DFT results

## Dy₂MgSi₂ (dysprosium magnesium silicide) (P4/mbm, #127)
PBEsol, quasi-harmonic to first order results
mean linear thermal expansivity at 300 K calculated with the PBEsol functional: 10.3 10⁻⁶/K
mean linear CTE (300–1000 K, PBEsol): 10.9 10⁻⁶/K
mode-averaged Grüneisen parameter at 300 K calculated with the PBEsol functional: 1.40
(∂P/∂T)_V at 300 K from PBEsol: 2.56 MPa/K